compound	space group	system	method	calculated band gap [eV]
RuRhAl2	Fm-3m	-	HSE06	0.00
WSeTe	Pmmn	ultrathin sheet, 2 monolayers	HISS	1.55
PdCuAg$_5$Au	Fmm2	-	r2SCAN	0.00
Ta$_2$NbRu$_2$Cu	P4mm	(1 1 0) facet, thickness t = 8.5 Å	HSE06	0.00
FrLiHgSe2	I-4m2	-	HSE06	1.67
Cs$_2$KMoCl$_6$	Fm-3m	-	HSE06	3.65
Ga$_3$AlAs$_3$Sb	R3m	(11-20) facet, thickness t = 10.2 Å	HSEsol	1.11
MnFeAs	P-62m	-	r2SCAN+rVV10	0.00